crystal & case & method & remark & Ti 2p3/2 BE shift from the substrate signal [eV] \\
\hline
bare TiN(100) surface & surface Ti atom (bonded to 5 N, and to Cl of the adsorbate; 0.1 Å below the adsorbate-free surface's top heavy atom; one of 3 alike) beside intact adsorbed SiHCl3, surface concentration Γ = 0.86 nm⁻² & PBEsol ΔSCF on r2SCAN+rVV10 geometries & its lab check passed, but had no case like this; at best metastable, as a reacted form is lower & -0.01 \\